Computed values

We ran DFT-r2SCAN on AuNiS2 [C2/c] and found that its electronic density of states near the Fermi level (within about 0.2 eV) is 0.469 states/eV per atom.
We ran optB88-vdW on CuInBr4 [C2/m, #12] and found that its wavenumber of the lowest-lying optical phonon at the Brillouin zone centre (negative if imaginary) is 37.22 cm⁻¹.
We ran PET-OMat-S (machine-learned potential) on MgVN2 [P63/mmc, #194] and found that its C44 is 110.8 GPa, its Poisson's ratio νH in the Hill approximation is 0.236, its aggregate compressional wave velocity VP is 9.312 km/s, its transverse sound velocity vt of the polycrystalline aggregate is 5.476 km/s and its Debye temperature derived from elastic moduli is 861.3 K.
We ran DFT-r2SCAN on Al6N5P [R3, #146] and found that its hole eff. mass (directional harmonic avg.) is 0.912 m_e, its polycrystalline shear modulus in the Voigt-Reuss-Hill approximation is 104.8 GPa, its E_VRH is 262.4 GPa, its C11 is 337.0 GPa and its C12 is 121.3 GPa.
When Ga4GeSe3 [P2/c] is calculated with DFT-r2SCAN, the enthalpy of formation is -0.3 eV atom⁻¹.
We ran MACE-MPA-0 (machine-learned potential) on BAl6P6Sb [R3m, #160] and found that its average volume per atom is 21 Å^3/atom.
We ran PET-MAD-S 1.6+D3(BJ) (machine-learned potential) on a 2D form of Sb4S3Se3 (+2% in-plane biaxial strain) and found that its strain energy per atom is 3.473 meV atom⁻¹ and its avg. in-plane σ2D (tension > 0) is 0.730 N/m.
When ZrIr2Si2 [I4/mmm, #139] is calculated with MS1, the enthalpy of formation is -0.9 eV atom⁻¹.
We ran SevenNet-0 (machine-learned potential) on chalcopyrite LiAlTe2 and found that its average volume per atom is 31 Å^3/atom.
We ran BLYP on WNi [Pmma, #51] and found that its average volume per atom is 14 Å^3/atom.
We ran MACE-MPA-0 (machine-learned potential) on Zr3PtPdNiCd3 [P-62m, #189] and found that its enthalpy of formation is -0.5 eV atom⁻¹.
When K2InH5 [P4/mmm, #123] is calculated with DFT-r2SCAN, the polycrystalline shear modulus in the Voigt-Reuss-Hill approximation is 10.96 GPa, the E_VRH is 27.39 GPa, the C11 is 35.59 GPa, the C12 is 1.32 GPa and the C13 is 9.37 GPa.
We ran DFT-r2SCAN on FePt5 [Cmmm, #65] (↑↓↑↓ spin stacking of (001) planes) (remark: doubtful: it includes the strain energy of another functional's geometry) and found that its energy relative to the ferromagnetically initialized state is 45.26 meV per Fe atom.
When LaYNi4Ga2 [P-6m2, #187] is calculated with DFT-HSE06, the bulk modulus B is 94 GPa.
We ran DFT-HSE06 on SiGe3N4O2 [P1, #1] (+4.5% (001) biaxial strain) and found that its average volume per atom is 14 Å^3/atom.
We ran PET-OMat-S (machine-learned potential) on AgAlS2 [P3m1, #156] (-1% [11-20] uniaxial strain) (remark: doubtful: this method may have relaxed the cell to another structure than the given one) and found that its strain energy per atom is 0.005 meV atom⁻¹ and its σ_uniaxial (tensile > 0) is -0.405 GPa.
We ran DFT-r2SCAN on Cu7S5SeTe [R3m, #160] (12 GPa) and found that its electronic density of states near the Fermi level (within about 0.4 eV) is 0.612 states/eV per atom.
We ran HSE12+SOC on BaRh3Pb2 [P6/mmm, #191] and found that its electronic density of states near the Fermi level (within about 0.2 eV) is 0.234 states/eV per atom.
We ran HSE06+D3 on C20H28O4 [P-1, #2] and found that its conduction-band effective mass is 1.09 m_e.
We ran DFT (LDA) on LiNbO3-type TiFeO3 and found that its electronic density of states near the Fermi level (within about 0.2 eV) is 0.441 states/eV per atom, its DOS spin polarization near EF is -99.99 % and its largest single-site spin moment (m_max) is 3.719 μ_B. When TiFeO3 (ilmenite, R-3) is measured, the ordered moment is 4 μB (for Fe).
When SrCaPd2O6 [Amm2, #38] is calculated with DFT-PBEsol, the average volume per atom is 12 Å^3/atom.
When CdZnGeSe4 [I-4] is calculated with DFT-PBEsol, the computed Eg is 0.8 eV.
We ran MACE-MPA-0 (machine-learned potential) on CdB2O4 [Cccm, #66] and found that its polycrystalline shear modulus in the Voigt-Reuss-Hill approximation is 53.99 GPa, its E_VRH is 140.4 GPa, its Poisson's ratio νH in the Hill approximation is 0.300, its aggregate compressional wave velocity VP is 6.277 km/s, its transverse sound velocity vt of the polycrystalline aggregate is 3.353 km/s and its Debye temperature derived from elastic moduli is 521.4 K.
When Ti3WAlCo [Amm2, #38] is calculated with MS-PBEl, the electronic density of states near the Fermi level (within about 0.4 eV) is 0.732 states/eV per atom, the DOS spin polarization near EF is 17.11 % and the largest single-site spin moment (m_max) is 1.506 μ_B.